DFT results

Task: estimate the PET-OMAD-S (machine-learned potential) result for Zn4MgO5 (I4/mmm) (under biaxial strain of +0.75% in the (100) plane).
Answer: atomic volume 9.7 Å3/atom